Calculated properties

We ran r2SCAN+rVV10 on the reaction N-H* + HfCl4 → N-HfCl3* + HCl at a full inhibitor layer of CF3COOH (bound by CF3COOH + NH2* → C2O2F3* + NH3; 3.4 per nm²), less one molecule per cell, on amorphous Si3N4 surface with 4.3 NH2 nm⁻² and 4.3 NH nm⁻² (1.16 nm² surface unit cell) (remark: one patch of a glass that a learned potential made; the slab has a lower form) and found that its reacting Hf-N distance at the transition state is 2.17 angstrom, its reacting N-H distance at the transition state is 1.39 angstrom, its reacting Hf-Cl distance at the transition state is 3.98 angstrom and its reacting H-Cl distance at the transition state is 1.52 angstrom.